Simulation summary

Li2HgBr4 (I-42m), at 1 GPa / HSE06 hybrid DFT / calculated minimum vertical band gap: 3.361 eV
Ga$_{4}$AsPSb$_{2}$ (I-4) / B3LYP / calculated minimum vertical band gap: 0.976 eV